Simulation summary

Compound; Space group; Case; Theory; Remark; Surface energy [J/m2]; experimental value
HfTh₂O₆; P2₁/c, #14; (311) facet; r²SCAN; perhaps lowered by a distortion; 1.04; -
Ga₃Pt₂Si; Pn3̄m, #224; (221) facet; r²SCAN; -; 1.11; -
CaMnZnP2; P3m1; (01-12) surface; r²SCAN; -; 0.89; -
AgHFNO₃; P2₁2₁2₁, #19; (001) facet; r²SCAN; -; 0.16; -
GaRuMnTi; F4̄3m, #216; (111) facet; r2SCAN+rVV10; -; 2.19; -
Al₂O₃; Cc, #9; (010) facet; r²SCAN; perhaps lowered by a distortion; 1.25; Al2O3 (phase not stated): mean surface energy 0.905 J/m² (face)
KNaTi2Te4; P-3m1; (10-12) surface; r²SCAN; -; 0.29; -
HgLi₂Te₂; I4̄2d, #122; (112) facet; r2SCAN+rVV10; -; 0.22; -
TlCd₅O₇H₆F₅; Pm, #6; (010) facet; r2SCAN+rVV10; -; 0.91; -
FeMnF₅; C2/c, #15; (110) facet; r2SCAN+U; perhaps lowered by a distortion; 0.52; -
Fe₅SrP₃; Cmcm, #63; (100) facet; r²SCAN; -; 1.44; -
Ti2Cr2AlC3; P63/mmc; (0001) surface; GGA-PBEsol; -; 2.44; -
TlCs₃I₄; R3̄m, #166; (011̄8) facet; r²SCAN; -; 0.08; -
FeNa₂N₂; Ibam, #72; (110) facet; GGA-PBEsol; -; 0.51; -
YAs; F-43m; (331) surface; r²SCAN; may be polar; 1.02; -
TaMn₂Ba₄SbO₁₁F; Cmc2₁, #36; (001) facet; r²SCAN; may be polar; 1.09; -
CoFeB; Fmmm, #69; (001) facet; GGA-PBEsol; -; 3.17; -
KBaNb2O6; Fm-3m; (211) surface; r²SCAN; -; 1.22; -
Sn₃InCaCs₃; Pnma, #62; (101) facet; r²SCAN; may be polar; 0.25; -
ScZn₂LiS₄; P3m1, #156; (112̄1) facet; r2SCAN+rVV10; -; 0.88; -
Co₃MnHfSc; R3m, #160; (011̄5) facet; r2SCAN+rVV10; -; 2.44; -
Cs8MoAs14O4; C2; (001) surface; r2SCAN+rVV10; -; 0.21; -
Ga₄ZnAs₄S; R3m, #160; (112̄0) facet; r²SCAN; -; 0.67; -
Zn₂HgMgS₄; I4̄, #82; (110) facet; r²SCAN; perhaps lowered by a distortion; 0.83; -